First-principles data

Calculations on zirconium triselenide in P21/m (carriers: electrons) with HSE06 yield an electron mass in HSE06, in the lightest direction of 0.12 mₑ, an electron mass in HSE06, in the heaviest direction of 7.36 mₑ, an assured density-of-states mass of the electrons in HSE06 of 1.27 mₑ, a complexity factor of the electrons in HSE06 of 9.1, an assured complexity factor of the electrons in HSE06 of 7.7 and a least vertical distance from the electrons' band to the next, near its edge, in HSE06 of 0.19 eV.